Computed values

Formula & Space group & Method & Result \\
\hline
C7H12AgNO3S & C2 & HSE & calculated minimum direct band gap 4.61 eV; bandgap calculated with spin–orbit coupling (SOC) 4.59 eV \\
URbCl6 & R-3m & HSE & calculated minimum direct band gap 3.58 eV \\
Y2GeCl2 & P-3m1 & HSE & calculated minimum direct band gap 0.99 eV; bandgap calculated with spin–orbit coupling (SOC) 0.40 eV \\
Fe4OF6 & P4_2/nmc & r2SCAN+U & calculated minimum direct band gap 2.42 eV \\
Nb2CaF12 & C2 & HSE & calculated minimum direct band gap 7.70 eV; bandgap calculated with spin–orbit coupling (SOC) 7.64 eV \\
Pb2Te3 & C2/c & HSE & calculated minimum direct band gap 0.84 eV; bandgap calculated with spin–orbit coupling (SOC) 0.41 eV; calculated direct band gap with SOC 0.47 eV \\
miguelromeroite (Mn5(HAsO4)2(AsO4)2·4H2O) & - & HSE & calculated minimum direct band gap 3.76 eV \\
LiBH4·H2O & P2_1/c & HSE & calculated minimum direct band gap 8.03 eV; bandgap calculated with spin–orbit coupling (SOC) 7.96 eV \\
C8H6Cl2HgN4 & P2/c & HSE & calculated minimum direct band gap 3.92 eV; bandgap calculated with spin–orbit coupling (SOC) 3.70 eV; calculated direct band gap with SOC 3.88 eV \\
ScAgSrTe3 & Cmcm & HSE & calculated minimum direct band gap 1.33 eV; bandgap calculated with spin–orbit coupling (SOC) 0.84 eV; calculated direct band gap with SOC 1.09 eV \\
IrNiNaO4 & Imma & HSE & calculated minimum direct band gap 0.99 eV \\
Ca2(CN2)F2 & P-3m1 & GW (G₀W₀@r2SCAN) & calculated minimum direct band gap 6.76 eV; spectral weight of the quasiparticle peak at the VBM 0.81; quasiparticle renormalization factor Z at the CBM 0.87 \\
NaMoO8P2 & P2_12_12_1 & r2SCAN+U & calculated minimum direct band gap 2.79 eV \\
Mg3PN & R-3c & HSE & calculated minimum direct band gap 2.39 eV; bandgap calculated with spin–orbit coupling (SOC) 2.39 eV \\
Ag2BaSiSe3S & P1 & GW (G₀W₀@r2SCAN) & calculated minimum direct band gap 1.96 eV; spectral weight of the quasiparticle peak at the VBM 0.78; quasiparticle renormalization factor Z at the CBM 0.80; bandgap calculated with spin–orbit coupling (SOC) 1.57 eV; calculated direct band gap with SOC 1.95 eV \\
RbCsCl2F2 & I4mm & HSE & calculated minimum direct band gap 4.71 eV; bandgap calculated with spin–orbit coupling (SOC) 4.62 eV \\